Simulation summary

Task: estimate the Boltzmann equation in r²SCAN result for B1 C1 P1 Si1 [R3m] (temperature: 300).
Answer: average lattice thermal conductivity at 300 K from the Boltzmann transport equation with r2SCAN 345.04 W m-1 K-1, r2SCAN BTE phonon thermal conductivity κph in the direction of poorest heat conduction at 300 K 286.10 W m-1 K-1, max-to-min anisotropy ratio of the phonon thermal conductivity at 300 K from r²SCAN BTE calculations 1.31, mean fractional phonon linewidth at T = 300 K from r²SCAN Boltzmann transport calculations 0.10 % and off-diagonal share of the lattice thermal conductivity at 300 K from r2SCAN Boltzmann transport 0.00 %